DFT results

r²SCAN predicts that Ti₂Ir (Fd3̄m, cubic) (under biaxial strain of -1.2% in the (111) plane) has an average DOS within approximately ±0.4 eV of the Fermi level of 1.096 states/eV per atom, an energy difference ΔE with respect to the unstrained lattice of 3.708 meV per atom and a mean biaxial stress (tension positive) of -2.845 GPa.
rVV10 gives Hf4Pt4BiSb3 (Fmm2) an average DOS within approximately ±0.4 eV of the Fermi level of 0.646 states/eV per atom.